Computed values

We ran hybrid DFT (HSE06) on Bi on Sn's site in rutile SnO2 (P42/mnm) (charge 0, spin 1/2, about D2h symmetry, nucleus: Sn with 6 O at 2.06 to 2.07 Å, 4.75 Å from the atom with the most spin, mean of 4 alike) (remark: the isotropic part lacks core polarization) and found that its isotropic ¹¹⁹Sn hyperfine coupling constant A$_{iso}$ is -35.9 MHz and its anisotropic part (A∥ − a)/2 of the ¹¹⁹Sn hyperfine interaction is -0.18 MHz.